Calculated properties

Q: What does DFT (r2SCAN) give for Al3As2Bi (Imm2, #44)?
A: The minimum optical phonon frequency ω_min at the Γ point (imaginary modes negative) is 63.64 cm⁻¹.

Q: What does PET-OMat-S (machine-learned potential) give for Sn6STe5 (P-3m1, #164) ((10-10) plane strained biaxially by -1.5%)?
A: The minimum optical phonon frequency ω_min at the Γ point (imaginary modes negative) is -48.36 cm⁻¹.

Task: estimate the DFT-PBEsol result for GaAlNP (P3m1, #156) (at 1.5 GPa).
Answer: minimum optical phonon frequency ω_min at the Γ point (imaginary modes negative) 107.8 cm⁻¹

Task: estimate the PET-OMat-S (machine-learned potential) result for Ta2WSi6 (C222, #21).
Answer: minimum optical phonon frequency ω_min at the Γ point (imaginary modes negative) 123.4 cm⁻¹

Task: estimate the DFT (r2SCAN) result for BaPtAu4 (Cmmm, #65) (at 2 GPa).
Answer: minimum optical phonon frequency ω_min at the Γ point (imaginary modes negative) 50.18 cm⁻¹

Q: What does DFT-PBEsol give for Ta2TiSi3C6 (P3m1, #156) (under +1.2% shear between [0001] and [11-20])?
A: The minimum optical phonon frequency ω_min at the Γ point (imaginary modes negative) is 45.53 cm⁻¹.

Task: estimate the HISS result for Ti4RuPd (P4/mmm, #123) (-3% biaxial strain in (001), no Poisson relaxation).
Answer: minimum optical phonon frequency ω_min at the Γ point (imaginary modes negative) 117.7 cm⁻¹

Q: What does PET-MAD-S 1.6 (machine-learned potential) give for MgZn3Se2Te2 (P3m1)?
A: The minimum optical phonon frequency ω_min at the Γ point (imaginary modes negative) is 35.24 cm⁻¹, the average κL at room temperature is 8.874 W/m·K, the κL (⊥ c, 300 K) is 9.659 W/m·K, the c-axis κ_lat at room temperature is 7.304 W/m·K and the isotropic average of the lattice thermal conductivity tensor at room temperature in the absence of isotopic disorder is 9.317 W/m·K.